Simulation summary

The reaction O-SiHCl2* + H2O → O-SiCl2(OH)* + H2 (co-reactant's ligand exchange; following O-H* + SiHCl3 → O-SiHCl2* + HCl; the grafted Si is bonded to one O of the surface) on (101)-oriented alpha-cristobalite SiO$_2$ with a silanol number of 4.9 OH/nm2 (all single silanols) (in-plane supercell area of 1.63 nm²) was studied in transition-state theory on RPBE//r2SCAN+rVV10 (remark: r2SCAN+rVV10 missed its lab check on barriers), where its log10 of the rate of crossing the barrier in s⁻¹ (from the gas at 1 Torr, per free site, 100 °C) equals -15.8, its log10 of the rate of crossing the barrier in s⁻¹ (from the gas at 1 Torr, per free site, 200 °C) equals -12.4, its log10 of the rate of crossing the barrier in s⁻¹ (from the gas at 1 Torr, per free site, 300 °C) equals -10.2, its log10 of the rate of crossing the barrier in s⁻¹ (from the gas at 1 Torr, per free site, 400 °C) equals -8.6, its log10 of the rate constant of crossing the barrier in s⁻¹ (from the adsorbed state, 100 °C) equals -9.4 and its log10 of the rate constant of crossing the barrier in s⁻¹ (from the adsorbed state, 200 °C) equals -5.1. Within transition-state theory on HSE06-D3(BJ)//r2SCAN+rVV10 with a ωB97M-V cluster correction, the etch step (*Ge)2(*GeH)Ge(OH) + HCl(g) → (*Ge)(*GeH)GeCl(OH) + *GeH (HCl breaking the Ge-Ge back bond) on Ge(100)-2×1 with each dimer capped by one OH and one H and all OH aligned along one side of the row (the Ge atom with initial neighbours O 1.80 Å, Ge 2.44 Å, Ge 2.45 Å, Ge 2.52 Å, cleaving its 2.45 Å bond, 1.28 nm² slab cell) (remark: r2SCAN+rVV10 missed its lab check on barriers; a higher saddle may lie on the way; a lower path may exist; the saddle covers only a later part of the step) is found to have a log10 of the rate of crossing the barrier in s⁻¹ (from the gas at 1 Torr, per free site, 25 °C) of -25.1, a log10 of the rate of crossing the barrier in s⁻¹ (from the gas at 1 Torr, per free site, 250 °C) of -13.0 and a log10 of the rate of crossing the barrier in s⁻¹ (from the gas at 1 Torr, per free site, 600 °C) of -6.5. Within transition-state theory on rev-vdW-DF2//r2SCAN+rVV10, the reaction CoCp(CO)2 → Co(C5H5)(CO)* + CO (neutral ligand's displacement) on β-Si$_3$N$_4$(0001) substrate with reactive-site densities of 6.0 NH$_2$/nm² and 6.0 NH/nm² (A = 1.50 nm² per surface cell) (remark: not checked against measurements; a spin crossing wasn't calculated; its electronic state is in doubt) is found to have a log10 of the rate of crossing the barrier in s⁻¹ (from the gas at 1 Torr, per free site, 100 °C) of -14.3, a log10 of the rate of crossing the barrier in s⁻¹ (from the gas at 1 Torr, per free site, 200 °C) of -11.2, a log10 of the rate of crossing the barrier in s⁻¹ (from the gas at 1 Torr, per free site, 300 °C) of -9.1, a log10 of the rate of crossing the barrier in s⁻¹ (from the gas at 1 Torr, per free site, 400 °C) of -7.6, a log10 of the rate constant of crossing the barrier in s⁻¹ (from the adsorbed state, 100 °C) of -7.4 and a log10 of the rate constant of crossing the barrier in s⁻¹ (from the adsorbed state, 200 °C) of -3.2. The reaction C2H4(g) → C2H4* (addition to dangling bonds; one C atom bonds to each site) at the two atoms of the upper terrace's last dimer (bare Si and bare Si) on otherwise H-saturated Si(001)(2×1) containing rebonded SB steps (A = 4.73 nm² per surface cell) was studied in transition-state theory on HSE06-D3(BJ)//r2SCAN+rVV10 with a ωB97M-V cluster correction (remark: r2SCAN+rVV10 missed its lab check on barriers), where its log10 of the rate of crossing the barrier in s⁻¹ (from the gas at 1 Torr, per free site, 400 °C) equals 4.0, its log10 of the rate of crossing the barrier in s⁻¹ (from the gas at 1 Torr, per free site, 600 °C) equals 3.6, its log10 of the rate of crossing the barrier in s⁻¹ (from the gas at 1 Torr, per free site, 800 °C) equals 3.3, its log10 of the rate of crossing the barrier in s⁻¹ (from the gas at 1 Torr, per free site, 1000 °C) equals 3.2, its log10 of the rate constant of crossing the barrier in s⁻¹ (from the adsorbed state, 400 °C) equals 11.6 and its log10 of the rate constant of crossing the barrier in s⁻¹ (from the adsorbed state, 600 °C) equals 11.8.